DFT results

Compound & System & Functional & Remark & Hubbard correlation energy U_eff of the center with charge +1 [eV] \\
\hline
a-In–Ga–Zn–O (14.3 at.% In, 14.3 at.% Ga, 14.3 at.% Zn and 57.1 at.% O) & interstitial nickel, averaged over sites & HSE06 & this method failed its lab check; a learned potential made the glass; only 3 of 6 sites gave a value & 0.62 \\